Q: What does r2SCAN meta-GGA give for ordered MnGa₀.₅Al₀.₅ (space group P4/mmm, tetragonal)?
A: The L* value is 74, the a* is 2, the yellowness (b*) is 1 and the metric chroma C*ab is 2.

Q: What does r2SCAN meta-GGA give for SrCu₂Sn (space group R3̄m, rhombohedral)?
A: The L* value is 80, the a* is 0.00, the yellowness (b*) is 18 and the metric chroma C*ab is 18.

Q: What does r2SCAN meta-GGA give for Ca₂Ru₂Ga (space group Immm, orthorhombic)?
A: The L* value is 78, the a* is -2, the yellowness (b*) is 4 and the metric chroma C*ab is 4.

Task: estimate the r2SCAN meta-GGA result for LuGe₂ (space group Cmcm, orthorhombic).
Answer: L* value 78, a* 4, yellowness (b*) 4 and metric chroma C*ab 6

Q: What does r2SCAN meta-GGA give for YNiIrGe₂ (space group P4/nmm, tetragonal)?
A: The L* value is 76, the a* is -3, the yellowness (b*) is 3 and the metric chroma C*ab is 5.

Q: What does r2SCAN meta-GGA give for V₄W₃Cr₂ (space group C2/m, monoclinic)?
A: The L* value is 81, the a* is -1, the yellowness (b*) is 0.00 and the metric chroma C*ab is 1.

Q: What does r2SCAN meta-GGA give for Mg₂Cu₅Zn₅ (space group Pmmm, orthorhombic)?
A: The L* value is 90, the a* is -5, the yellowness (b*) is 12 and the metric chroma C*ab is 13.

Task: estimate the r2SCAN meta-GGA result for TiAu₄Al (space group C2/m, monoclinic).
Answer: L* value 78, a* 1, yellowness (b*) 2 and metric chroma C*ab 2